DFT results

Compound, Symmetry, Theory, Calculated bandgap energy [eV]
orthorhombic CaMgAu₂Al, "F222, orthorhombic", HSE06 hybrid DFT, 0.00